First-principles data

With r²SCAN, we obtain for the point defect O_i× in Ga3 P1 Sb2 (space group R3, No. 146) (simulation box of 24 atoms) a largest shift of a host atom of 0.425 Å.
Calculations on SrCaPb2Te4 (strontium calcium lead telluride) (space group P2/m, No. 10) with r²SCAN yield a volume of 35 Å³/atom.